Computed values

Compound	Symmetry	Case	Functional	Remark	Result
BaSrAl2Ga2O8	P-3	-	r²SCAN+SOC	-	volume 14.1 Å^3/atom
Nb2Ru	P-3m1	-	HSE06 hybrid DFT	-	E_f -0.38 eV atom⁻¹
AgTaO3	R-3	-	HSE06 hybrid DFT	-	calculated Eg^dir 3.995 eV
ordered In0.5Al0.5As0.25P0.75	P-4m2	-	PET-OMAD-S (machine-learned potential)	without LO-TO splitting	highest optical phonon frequency at Γ 409 cm⁻¹
Pd6In3Hf2Ga	Cmmm	-	SOGGA11	-	E_f -0.65 eV atom⁻¹
Zr2CuPdAl2	C2/m	-	r2SCAN meta-GGA	-	lattice parameter along the a axis 8.934 angstrom; b lattice parameter 5.276 angstrom; c-axis lattice parameter 5.248 angstrom; theoretical density 6.724 g/cc; average distance from each atom to its closest neighbor 2.736 angstrom; lattice angle β of the conventional cell 125.8 deg
ordered Sn0.25Si0.75	Imm2	-1.6% uniaxial strain along [001]	HSE06 hybrid DFT	-	lattice parameter along the a axis 4.045 angstrom; b lattice parameter 13.28 angstrom; c-axis lattice parameter 6.872 angstrom; theoretical density 3.651 g/cc; average distance from each atom to its closest neighbor 2.409 angstrom; shortest bond length from Si to its first coordination sphere 2.370 angstrom
Ta3W2Mo	P2/m	-	DFT (PBEsol)	-	min. optical phonon freq. at Γ (imag. as negative) 99.47 cm⁻¹
LuSc3GaN5	R3m	-	r2SCAN meta-GGA	-	E_f -1.73 eV atom⁻¹
MgHfCu2	P4/mmm	-	WC	-	electronic density of states near the Fermi level (within about 0.2 eV) 0.664 states/eV per atom; ⟨vF⟩ 4.404 10⁵ m/s
B5N2P2As	Imm2	-	DFT-LDA	-	volume 9.2 Å^3/atom
CaCo2Ge2	I4/mmm	on the lattice of BaCo2Ge2	MACE-MPA-0 (machine-learned potential)	-	min. optical phonon freq. at Γ (imag. as negative) 41.65 cm⁻¹
BaAuGaSn2	I4mm	-	PET-OMat-S (machine-learned potential)	-	B0 49 GPa
NaLiCa2AsP	Pm	-	DFT-LDA	-	calculated bandgap 1.66 eV
Cu2CdSnTe3S	Cm	-	DFT (PBEsol)	-	E_f -0.22 eV atom⁻¹
ordered TiSi0.5Sn0.5	I-4m2	-	HSE06 hybrid DFT	-	B0 135 GPa
ordered GaP0.2As0.6Sb0.2	R3m	-	HSE06 hybrid DFT	-	calculated bandgap 0.42 eV
K2Ag2ThS4	C2/m	-	DFT (PBEsol)	doubtful	direction-averaged hole mass mh (harmonic mean) 0.802 m0
Cd3Be2SSe4	R3m	-	DFT (PBEsol)	-	calculated bandgap 0.89 eV
LaIr2B2N	I4/mmm	+1.6% uniaxial strain along [001]	optB88-vdW	-	calculated bandgap 0.00 eV
CoCu5Al6	C2/m	-	MACE-MPA-0 (machine-learned potential)	doubtful: it relaxed to a cell whose proportions differ from the given one's by over 8%	E_f -0.25 eV atom⁻¹
hexagonal InFeO3	P63/mmc	at 6 GPa	r2SCAN meta-GGA	not the ground state	min. optical phonon freq. at Γ (imag. as negative) 79.70 cm⁻¹
MoGaOCl4	C2	-	HSE06 hybrid DFT	-	calculated bandgap 1.41 eV
PbHgS2	P-3m1	-	r2SCAN meta-GGA	doubtful	E_f -0.30 eV atom⁻¹